At the DFT-LDA level, AlGa₃N₄ [P4̄3m, no. 215] (remark: doubtful: it includes the strain energy of another functional's geometry) shows an alloy formation enthalpy from the F4̄3m parent compounds GaN and AlN of -1.967 meV atom⁻¹.